formula	case	experimental value	functional	calculated direct gap E_g,dir [eV]
monoclinic zinc diarsenide	(001) facet, 7.8 Å film	bulk ZnAs2 (P21/c): band gap 0.92 eV	HSE12	1.624